{"compound": "(101)-oriented tetragonal Rh2Co3 surface", "space_group": "#139", "system": "thickness t = 7.7 Å", "method": "r2SCAN", "electron work function [eV]": 4.51}
{"compound": "(110)-oriented monoclinic MoGaO3 surface", "space_group": "#15", "system": "thickness t = 13.4 Å", "method": "HISS", "remark": "not the ground state", "computed bandgap energy [eV]": 2.78}
{"compound": "W2Mo4C5Si", "space_group": "P3m1", "system": "V substituting for W (6-fold site), 16.7% V", "method": "PBEsol+DMFT", "maximum long-time d-shell magnetic moment in the paramagnetic phase [Bohr magnetons]": 0.087, "largest equal-time local magnetic moment of any d shell [Bohr magnetons]": 1.744}
{"compound": "CrRh2", "space_group": "P63/mmc", "system": "(0001) surface, 12.7 Å film", "method": "r²SCAN+rVV10", "DOS within ~0.2 eV of EF [states/eV per atom]": 0.722}
{"compound": "rhombohedral Cu3AgAl4O8", "space_group": "#166", "method": "r2SCAN", "me* [m₀]": 0.67}
{"compound": "GaAl2PSb2", "space_group": "P3m1", "system": "In substituting for Al (next to 4 Sb), 1 in 18", "method": "HSE06", "computed E_gap (HOMO-LUMO) [eV]": 0.193}
{"compound": "In2SiS5", "space_group": "P1", "method": "PET-OMat-S (machine-learned potential)", "mean atomic volume [Å3/atom]": 28.9}
{"compound": "orthorhombic CrRu3Al2", "space_group": "#65", "method": "rev-vdW-DF2", "remark": "doubtful: it includes the strain energy of another functional's geometry", "formation energy from the elements [eV atom⁻¹]": -0.43}
{"compound": "(110)-oriented cubic NH4At surface", "space_group": "#215", "system": "thickness t = 9.2 Å", "method": "r²SCAN+D3(BJ)", "electron affinity [eV]": 2.17}
{"compound": "In2Al2NAs3", "space_group": "Amm2", "system": "neutral Al vacancy, 32-atom cell", "method": "r²SCAN-L", "DOS within ~0.4 eV of EF [states/eV per atom]": 0.312}
{"compound": "rhombohedral CsLaTe2", "space_group": "#166", "system": "phosphorus at the tellurium position, 1/14 substitution", "method": "r²SCAN+D3(BJ)-ATM", "computed max. energy gap near EF [eV]": 1.907, "computed E_gap (HOMO-LUMO) [eV]": 0.000}
{"compound": "hexagonal WAl5", "space_group": "#182", "system": "rhenium at the aluminum position (site 3 of 3), 1/30 substitution", "method": "r²SCAN+SOC", "remark": "doubtful: it includes the strain energy of another functional's geometry", "energy of substitution [eV]": 0.66}
{"compound": "(100)-oriented monoclinic Tc2P3 surface", "space_group": "#12", "system": "thickness t = 5.1 Å", "method": "r²SCAN+SOC", "computed bandgap energy [eV]": 0.00}
{"compound": "Ni2In-type MnCoGe", "system": "iridium at the cobalt position, 1/12 substitution", "method": "r2SCAN", "lattice parameter a [angstrom]": 4.088, "lattice constant c [angstrom]": 5.359, "average distance from the impurity site to the 11 nearest atoms [angstrom]": 2.657, "lattice volume change on a per-atom basis [%]": 1.603}
{"compound": "MnCoO4", "space_group": "Imma", "system": "Fe substituting for Mn, 1 in 4", "method": "PBEsol", "DOS within ~0.4 eV of EF [states/eV per atom]": 0.674, "spin polarization around the Fermi energy [%]": -46.46, "net spin magnetization integrated over the cell [Bohr magnetons]": 14.96, "maximum atom-resolved spin moment [Bohr magnetons]": 2.493}
{"compound": "trigonal LaAgSe2O8", "space_group": "#164", "method": "ωB97X", "onset energy of strong light absorption (abs. coeff. 10/μm) [eV]": 9.976, "R at 589 nm [%]": 4.742, "real refractive index (589 nm)": 1.557, "extinction coefficient at 589 nm": 0.000, "real refractive index (193 nm)": 1.639, "extinction coefficient at 193 nm": 0.000}